Cu2GeTeS2 (space group Imm2) / r2SCAN+rVV10 / crystallographic density D_x: 5.27 g/cc / formation energy with respect to competing phases: 26 meV/atom / E_coh per atom: 3.78 eV/atom